Calculated properties

Compound, Symmetry, System, Method, Remark, Result
Hf2Zr2CN2, R3m, "neutral Hf interstitial, 28-atom cell", GGA-PBEsol, -, D(E) averaged from about 0.4 eV below to about 0.4 eV above E_F 0.354 states/eV per atom
HfTi₄N₅, R3̄m, "neutral H in an interstitial position, 40-atom host supercell", r²SCAN, -, D(E) averaged from about 0.4 eV below to about 0.4 eV above E_F 0.372 states/eV per atom
HfZrN₂, P6̄m2, "neutral Zr antisite on the Hf site, 36-atom host supercell", GGA-PBEsol, -, D(E) averaged from about 0.4 eV below to about 0.4 eV above E_F 0.249 states/eV per atom
Co₂ZrSi₂, I4/mmm, "Fe on the Co site, 25% Fe-doped", MS2, -, D(E) averaged from about 0.4 eV below to about 0.4 eV above E_F 0.437 states/eV per atom
Ru5Ir, P-6m2, -, WC, -, D(E) averaged from about 0.4 eV below to about 0.4 eV above E_F 0.830 states/eV per atom
Ba₃Sr, Fm3̄m, "neutral vacant Sr site, 32-atom host supercell", SCAN, -, D(E) averaged from about 0.4 eV below to about 0.4 eV above E_F 1.450 states/eV per atom
AgSe, F4̄3m, -, GGA-PBEsol, -, D(E) averaged from about 0.4 eV below to about 0.4 eV above E_F 0.851 states/eV per atom
Ni₃Cu₃Sn₂, P6̄m2, -, GGA-PBEsol, -, D(E) averaged from about 0.4 eV below to about 0.4 eV above E_F 0.522 states/eV per atom
B2 AuZn, -, -, GGA-PBE, -, D(E) averaged from about 0.4 eV below to about 0.4 eV above E_F 0.249 states/eV per atom
HfNbCN, R3m, -, GGA-PBEsol, -, D(E) averaged from about 0.4 eV below to about 0.4 eV above E_F 0.312 states/eV per atom
PtTe, R3̄m, "neutral vacant Pt site, 28-atom host supercell", GGA-PBEsol, -, D(E) averaged from about 0.4 eV below to about 0.4 eV above E_F 0.457 states/eV per atom
TiVRuC, P3̄m1, "Ir on the Ru site, 25% Ir-doped", GGA-PBEsol, -, D(E) averaged from about 0.4 eV below to about 0.4 eV above E_F 0.685 states/eV per atom
KRbCrF₆, F4̄3m, -, GGA-PBEsol, doubtful, D(E) averaged from about 0.4 eV below to about 0.4 eV above E_F 0.424 states/eV per atom; spin polarization near the Fermi level 100 %
LaPd2As2, I4/mmm, "Ni substituting for Pd, 1 in 10", GGA-PBE, -, D(E) averaged from about 0.4 eV below to about 0.4 eV above E_F 0.392 states/eV per atom
1T-palladium ditelluride, -, "neutral Te antisite on the Pd site, 27-atom host supercell", GGA-PBEsol, -, D(E) averaged from about 0.4 eV below to about 0.4 eV above E_F 0.452 states/eV per atom
Fe₂CoNi, P4/mmm, "Ga on the Co site, 25% Ga-doped", GGA-PBEsol, -, D(E) averaged from about 0.4 eV below to about 0.4 eV above E_F 0.981 states/eV per atom; spin polarization near the Fermi level -24.57 %; total magnetic moment per cell 25.48 μB; maximum local spin moment 2.398 μB